* trigonal Ti₃NbIn₂N₂ in No. 156: r2SCAN meta-GGA (remark: the magnetic order is undecided) largest atomic moment 0.06 μB, magnetisation 0.01 T, size of the spin polarisation at Fermi level 1 %, lead of parallel spins over the best other order 1 meV per magnetic atom
* hexagonal NaBeAs in No. 194: HSE06 hybrid DFT computed least direct gap 2.21 eV, computed band gap with spin-orbit coupling 1.90 eV